Q: What does r2SCAN ΔSCF give for a Hf atom (bonded to 6 O at 2.01 to 2.20 Å and 1 H at 2.30 Å; bonded to the added H; 3.0 Å into the orthorhombic Hf0.5Zr0.5O2 from the electrode's outer plane that the polarization points away from) at interstitial H (0.9 Å outside the electrode's outer plane that the polarization points away from) in a stack of metal–insulator–metal stack of o-Hf0.5Zr0.5O2 and two W(001) contacts, enriched in oxygen by 6.0 atoms per nm² (remark: atoms' shifts narrowly missed their lab check; one small model of the interface; the stack has a lower, rebuilt form; the oxide's binding energies are probably too high)?
A: The Hf 4f binding-energy shift from gaseous HfF4 (Fermi-level reference for the solid, vacuum-level reference for the gas) is -8.60 eV.

Q: What does transition-state theory on r2SCAN+rVV10 give for one Ar atom in a-Hf2Si2O5N2 (at one cell's bottleneck, in a ring of 3 Hf, 1 Si, 3 N and 1 O atoms, centred 2.22 Å from the nearest atom of the undisturbed glass, closest contact Ar to N 2.50 Å) (remark: not checked against measurements; a learned potential made the glass; uncertain by an order of magnitude or more; a real film may be far more permeable)?
A: The decimal logarithm of the permeability P (mol m⁻¹ s⁻¹ Pa⁻¹) of that simulation cell in the dilute-gas limit at 25 °C is -72.0, the decimal logarithm of the permeability P (mol m⁻¹ s⁻¹ Pa⁻¹) of that simulation cell in the dilute-gas limit at 200 °C is -50.8, the decimal logarithm of the permeability P (mol m⁻¹ s⁻¹ Pa⁻¹) of that simulation cell in the dilute-gas limit at 400 °C is -40.0 and the decimal logarithm of the permeability P (mol m⁻¹ s⁻¹ Pa⁻¹) of that simulation cell in the dilute-gas limit at 900 °C is -29.0.

Q: What does PBEsol give for the band of the Si-O stretch of O bonded to Mo and Si (mixed with the Mo-O stretch of O bonded to Mo and Si; one mode per cell) at the reacting site after the step O-MoCl4* + H2S → O-MoCl3(SH)* + HCl (earlier: MoCl5 binds at O-H and loses Cl as HCl) on alpha-cristobalite SiO2 (101) surface carrying 4.9 × 10¹⁴ single silanols/cm² (1.6 nm² cell) (remark: not checked against measurements; the product may have lower forms)?
A: The IR intensity per cell with the field normal to the surface is 460 km/mol.

Task: estimate the r²SCAN result for the Sc–Sc complex (Sc_Al–Sc_Al) in 2H-AlN (in its lowest form at each charge) (remark: not checked against measurements).
Answer: minimum principal component of the elastic dipole tensor, charge state -1, Fermi level at the valence band maximum (positive for expansion) 13.5 eV, second-largest principal value of the elastic dipole tensor P_ij at q = -1 with the Fermi level at the valence band edge (positive sign for expansion) 25.1 eV and highest principal component of the elastic dipole tensor, P_max (charge state -1, Fermi level at the valence band maximum, positive for expansion of the host) 27.7 eV

Q: What does PBEsol give for a single Cr adatom at a triangular-microfacet step edge (B step) on the (111) face of Rh?
A: The energy at the lower step edge relative to the terrace is -0.781 eV.

Task: estimate the HSE06-D3(BJ)//r2SCAN+rVV10 result for the reaction In(CH3)3(g) → In(CH3)2* + CH3* (dissociative adsorption; In(CH3)2 goes to the P atom and CH3 to the Ga atom) at two bonded surface atoms (bare Ga and bare P) on clean GaP(110) (1.25 nm² cell) (remark: not checked against measurements).
Answer: ΔE_rxn (separated reactants → product) -1.99 eV

Task: estimate the PBEsol result for the band of the antisymmetric B-H stretch of BH2 bonded to two Si (one mode per cell) at the reacting site after the step B2H6(g) → BH3* + BH3(g) (at the two atoms of one dimer (bare Si and bare Si)) on (001)-oriented Si0.25Ge0.75 (2×1 surface, H-capped apart from the active site) (2.5 nm² cell) (remark: the product may have lower forms).
Answer: ω_harm 2542 1/cm

Q: What does RPBE on rescaled r2SCAN geometries give for the B_i-F_Mo defect pair (F off-center) in Mo (Im-3m, #229) (108-site supercell, 3.09 Å apart, sharing 2 host neighbours, B beside 6 Mo, F beside 5 Mo) (remark: not checked against measurements; may include binding to the vacancy beside F; the interaction reaches far, so further shells and periodic images may matter)?
A: The pair binding energy (positive when binding is favorable) is 0.168 eV.

Task: estimate the r²SCAN result for B on Ga's site next to interstitial Ga in wurtzite GaN (P63mc) (charge +1, Cs symmetry, atom: the defect's B, with 1 N and 4 Ga as neighbours).
Answer: highest local vibrational mode (LVM) frequency with only this atom allowed to move 1449 1/cm, middle principal Einstein frequency of the atom with the rest of the lattice held fixed 337 1/cm and ν̃_E (softest axis, all other atoms fixed) 326 1/cm

Q: What does DD-r2SCAN give for Cr replacing Sn in rutile SnO2 (P42/mnm, #136) (net spin 2 μB at charge +2 and 1 μB at charge +1) (remark: the spin is unsure)?
A: The charge-state transition level (2+/+) referenced to the VBM is 0.98 eV and the charge-state transition level (2+/+) under the CBM is 3.01 eV.

Q: What does PBE0-D3(BJ)//ωB97X-D3(BJ) give for the product complex of the gas-phase ligand exchange Cu(dmap)2 + Al(CH3)3 → Cu(dmap)(CH3) + Al(dmap)(CH3)2 (doublet; dmap: 1-dimethylamino-2-propoxide) (remark: not checked against measurements)?
A: The H − H(separated reactants) at 298 K is -223.8 kJ mol⁻¹.

Q: What does PBEsol (partly with r2SCAN force constants) + T-matrix give for B on Be's site in wurtzite BeO (P63mc) (charge +1) (remark: not checked against measurements; the defect's scattering is probably a little low; a charged defect's resonance can depend on the cell's size)?
A: The lowest phonon scattering resonance frequency (sharp or broad) from phase-shift analysis is 17 THz.

Task: estimate the HSE06 ΔSCF on r2SCAN geometries result for the Si–Si complex (Si_Ge–Si_Ge) in rutile GeO2 (P42/mnm, #136) (charge 0, atom: O with 2 Si at 1.81 to 1.88 Å and 1 Ge at 1.90 Å, 1.8 Å from the defect) (remark: such values missed their lab check).
Answer: O 1s BE shift vs. pristine crystal 0.02 eV

Task: estimate the r2SCAN+rVV10//rev-vdW-DF2 result for the reaction CH3C(CH2)CH2* → tmm* + H* on Al/Ru-terminated RuAl(110) (tmm: trimethylenemethane) (remark: the same calculation in rev-vdW-DF2 missed its lab check; a stray imaginary mode, so a lower structure may lie near; the slab's lower magnetic state isn't used).
Answer: forward activation barrier from the adsorbed reactant 0.62 eV

Task: estimate the r²SCAN result for 4H-SiC (P63mc) with a substitutional Se concentration of 1.3×10²¹/cm³ (2.78% of C lattice sites) (periodic array of neutral dopants, site beside 4 Si (hexagonal), at the undoped r2SCAN lattice, site symmetry m, no spin-orbit coupling) (remark: not checked against measurements).
Answer: calculated undoped band-gap energy E_g0 2.605 eV

Q: What does r2SCAN with a full core hole give for an O atom (neighbours Ga at 2.00 Å (which has 6 O), In at 2.14 Å (6 O), In at 2.19 Å (6 O), In at 2.25 Å (5 O)) in amorphous indium gallium zinc oxide with an atomic ratio of In:Ga:Zn = 5:1:3 (defect-free, quenched sample 6, 1 eV broadening, energy scale calibrated to ZnO's measured peak) (remark: not checked against measurements; a learned potential made the glass)?
A: The O K-edge σ_abs at peak 1 of 3 is 0.99 Mb, the O K-edge XAS intensity at the top of peak 2 of 3 (as a cross section) is 0.69 Mb and the O K-edge absorption cross section at the 3rd of 3 peaks is 0.84 Mb.

Q: What does HSE06-D3(BJ)//r2SCAN+rVV10 give for the ligand transfer F* + Si(CH3)3(NMe2) → NMe2* + SiF(CH3)3, which hands NMe2 to a top Zn atom (originally bonded to 5 F) on ZnF2(110) surface (1.65 nm² cell) (remark: not checked against measurements)?
A: The adsorption energy of the unreacted molecule (negative = exothermic) is -1.46 eV, the energy change of reaction, separated reactants to products after desorption is 0.16 eV, the reaction energy before product desorption, relative to the separated reactants is -0.36 eV, the desorption energy of the volatile product is 0.52 eV and the ΔE_r between separated reactants and separated products, surface in its lowest-lying structure found is 0.10 eV.

Task: estimate the one-shot HSE06 on r2SCAN+rVV10 orbitals and geometries result for an unsupported (110) slab of rutile TiO2 (space group P42/mnm) containing 6 cation layers (2×1 cell, bare, doped with 1 Be for Ti and 1 O vacancy per 38 Å² cell, dopants in the second cation layer) (remark: not checked against measurements; one-shot gaps come out too wide in this compound; the k-mesh can miss a band edge).
Answer: electron affinity (E_vac − E_C), near-dopant face 4.38 eV, electron affinity χ on the far side of the film 4.34 eV and calculated energy gap (counting any surface states) 4.03 eV

Task: estimate the RPBE result for TiSi2 (Strukturbericht C54), (101) twin boundary, Ru on Si site (one solute atom per 0.80 nm², with a the shortest axis and c the longest) (remark: not checked against measurements).
Answer: solute segregation energy to the energetically preferred site from a substitutional site in bulk TiSi2 (negative if bound) -0.95 eV

Q: What does HISS give for V_Al near the interface of coherently strained Al0.5Ga0.5N on GaN(0001) (3.5 Å into the Al0.5Ga0.5N from interface 2, the N face, (000-1), of GaN against Al0.5Ga0.5N, at a site bonded to 4 N) (remark: one site in one model; a broken-symmetry spin state; the same calculation in HSE06 missed its lab check)?
A: The effective correlation energy U for defect charge q = 0 is 0.24 eV.

Task: estimate the r2SCAN+rVV10 result for monoclinic (P21/c) Hf0.5Zr0.5O2 with Sc on 9.38% of the cation sites and V on 9.38% of the cation sites (stress-free, one quasi-random Hf13Zr13Sc3V3O64 cell) (remark: not checked against measurements).
Answer: bulk modulus (Voigt–Reuss–Hill average) 187 GPa and Hill shear modulus, G_H 83 GPa

Task: estimate the HSE06 on r2SCAN geometries result for an O atom (bonded to 3 In; 2.69 Å from the defect) at an O vacancy holding two H (charge 0; as two H on metals; the missing O was bonded to 3 In; nearest metals In at 1.8 Å, In at 2.3 Å, In at 2.4 Å, In at 3.1 Å and In at 3.3 Å) in amorphous indium-zinc oxide (5:1 In:Zn) (remark: such values missed their lab check; a learned potential made the glass).
Answer: ¹⁷O quadrupole coupling constant (C_Q) 5.00 MHz

Q: What does r²SCAN give for an In atom (neighbours O at 2.12, 2.15, 2.16, 2.20, 2.22 and 2.26 Å; nearest metal Ga at 3.09 Å; 4.85 Å from the defect) at an O vacancy holding one H (charge 0; as H on metal; the missing O was bonded to 1 In and 2 Ga; nearest metals Ga at 1.9 Å, In at 2.2 Å, Ga at 2.3 Å, Ga at 3.1 Å and Ga at 3.5 Å) in amorphous indium-gallium oxide (1:5 In:Ga) (remark: a learned potential made the glass; this form is never the stable one in HSE06)?
A: The spin-up minus spin-down s-electron count in the atomic PAW sphere is 0.003 electrons, the p spin population ρ_p inside the atom's PAW sphere is 0.002 electrons and the on-site d spin population (PAW sphere) is 0.001 electrons.

Task: estimate the ωB97M-V/SMD//B3LYP-D4 with 12 explicit outer waters and a learned potential's vibrations result for the aqueous conversion of [Ce(C5HF6O2)(H2O)6]²⁺ (square antiprismatic, doublet, ligand bound by 2 carbonyl O) to [Ce(C5HF6O2)(H2O)7]²⁺ (capped square antiprismatic, doublet, ligand bound by 2 carbonyl O) (balanced by liquid water; ligand, in any protonation state: hexafluoroacetylacetonate) (remark: not checked against measurements; unsure by about 10 kJ/mol).
Answer: ΔG° at 25 °C 20.0 kJ mol⁻¹

Task: estimate the spin-polarized r2SCAN+rVV10 on geometries relaxed without spin result for a short-circuited TiN(111)/Al0.67Sc0.33N(0001)/TiN(111) capacitor with a wurtzite film and Ti-terminated electrodes (8 cation planes thick, ordered alloy with zigzag chains of the rarer cation, rock-salt TiN strained to fit the film, abrupt single-domain model, with Mo in place of the metal of the electrode's first plane at its top interface, at the top electrode) (remark: the same calculation in r2SCAN+rVV10 missed its lab check; the electrode is strained by up to 5.6%; an electrode reconstructed; includes any change in the interface's bonding).
Answer: n-type SBH difference between polarization states (away from minus toward the electrode) -0.82 eV

Q: What does PBE0-D3(BJ)//ωB97X-D3(BJ) give for the gas-phase protolysis IrCl3 + HCOOH → Ir(HCOO)Cl2 + HCl (remark: the same calculation in ωB97M-V missed its lab check on transition metals' reaction enthalpies; strong spin-orbit coupling is left out)?
A: The 298 K reaction enthalpy is -18.5 kJ mol⁻¹.

Task: estimate the LC-ωPBE-D3(BJ)/SMD//B3LYP-D4 result for the Si–H oxidation reaction between SiH(OH)2-H and CH3C(O)OOH in water (3 further explicit waters, etchant at 1 mol/L, an alternative to the lowest path found, multistep oxidation) (remark: this method missed its lab check).
Answer: Gibbs free energy of activation ΔG‡ at 25 °C for the greatest climb from the reactants or any previously reached minimum 120.3 kJ mol⁻¹

Q: What does r²SCAN give for Ir replacing Nb in Nb4N3 (I4/mmm, #139) (the lowest of the inequivalent sites) (remark: not checked against measurements)?
A: The heat of solution of iridium (references: bulk Ir and bulk Nb) is 3.19 eV.

Q: What does LAK on r2SCAN geometries give for an O atom (bonded to 2 In and 2 Zn at 1.93 to 2.44 Å) in amorphous indium-zinc oxide (1:3 In:Zn) (defect-free, quenched sample 6) (remark: such values missed their lab check; a learned potential made the glass)?
A: The ¹⁷O quadrupole coupling constant (C_Q) is 3.32 MHz.

Q: What does r2SCAN + Kubo-Greenwood on PBEsol geometries give for randomly distributed substitutional Mn on Cu sites in Cu (Fm-3m, #225) (2.9 per 100 lattice sites, begun with parallel moments, atoms at rest, averaged over directions) (remark: over 15% unsure, as the sampled cells differ; functionals differ widely on it; from only two cells; this functional tends to overestimate metals' moments)?
A: The ρ_0↑ (↑ = spin parallel to the starting moments) is 0.78 uOhm cm and the spin-resolved residual resistivity for spin opposite to the starting magnetization is 21 uOhm cm.

Q: What does r2SCAN+rVV10 give for the reaction I* + H* → HI(g) (recombinative desorption) at facing atoms of two dimer rows (Si-I and Si-H) on otherwise clean Si(001)-2×1 (2.36 nm² cell) (remark: this method missed its lab check on barriers; a spin crossing wasn't calculated; a state with two lone dangling bonds may have a lower, spin-polarized form; no saddle was found)?
A: The activation energy is 2.86 eV.

Task: estimate the harmonic transition-state theory on RPBE//rev-vdW-DF2 result for the surface reaction SiHCl3* ⟶ SiCl3* + H* over Si-terminated MnP-type RhSi (011) (b < a < c) bearing 12.6 Si per nm² of precoverage (1.58 nm² cell) (remark: the search may have missed a lower arrangement of the layer; may be too fast, as any rise to the separated fragments isn't counted; the reactant is unbound in this method, so this means little).
Answer: log10 of the forward rate coefficient in s⁻¹ at 200 °C 7.3, log10 of the forward rate coefficient in s⁻¹ at 300 °C 8.1 and log10 of the forward rate coefficient in s⁻¹ at 400 °C 8.7